DFT results

We ran PBEsol+D3(BJ) on Al2PSb in Pmc21 and found that its heat of formation is -0.2 eV atom⁻¹.